compound	space group	method	result
Sn₃Ti₃ZrHf₂	#38	r²SCAN	DOS within ~0.2 eV of EF 0.564 states/eV per atom; G_VRH 57.12 GPa; Young's modulus (Voigt–Reuss–Hill average) 148.1 GPa; ν (Hill average) 0.297; longitudinal wave velocity of the polycrystalline aggregate 4.819 km s⁻¹; isotropic aggregate VS 2.591 km s⁻¹
MoTi₂Ge₆	#21	WC	calculated E_gap 0.0 eV